DFT results

| Formula | System | Theory | Remark | Initial-state chemical shift of the O 1s binding energy from its mean in the defect-free film [eV] | Initial-state oxygen 1s core-electron binding energy minus that of the same atom without the defect [eV] |
|---|---|---|---|---|---|
| amorphous InGaZnO4 | O atom (neighbours Ga at 1.91 Å (which has 4 O), In at 2.08 Å (5 O), Zn at 2.19 Å (4 O), In at 2.38 Å (3 O); 2.98 Å from the defect) at an O vacancy holding one H (charge -1; as H on metal; the missing O was bonded to 3 In and 1 Zn; nearest metals In at 2.1 Å, Zn at 2.3 Å, In at 2.5 Å, In at 2.8 Å and Ga at 3.0 Å) | DFT (r2SCAN) | not checked against measurements; a learned potential made the glass; it may ionize in a larger cell; metals trap two of the electrons, and in HSE06 such forms are almost never as stable as charge +1; includes a lasting rearrangement of the glass; without the cell's charged background, about 0.2 eV higher per unit of positive charge; with the core hole its sign may differ | 0.74 | 0.72 |